DFT results

Calculations on Ag10PtAu (space group Fmmm, no. 69) (+3% biaxial strain in the (100) plane, other dimensions held) with r2SCAN yield a calculated VBM–CBM gap of 0.0 eV.